Ce6S17Si4 (P-1)
functional: DFT (LDA)
spin moment of Ce: 0.97 μB

CeRu4Sb12 (Im-3)
functional: r2SCAN+rVV10
spin moment of Ce: 1.03 μB

CeCu2Si2 (I4/mmm)
functional: DFT-PBEsol
spin moment of Ce: 0.00 μB
lab value: ordered moment 0.1 μB (ThCr2Si2 type, for Ce, incommensurate spin-density-wave order, neutron diffraction)

CePt (Cmcm)
functional: DFT (LDA)
spin moment of Ce: 0.27 μB

CeS (cerium monosulfide) (Fm-3m)
functional: vdW-DF3-opt2
spin moment of Ce: 0.00 μB
lab value: ordered moment 0.57 μB (cubic, for Ce, 4.2 K)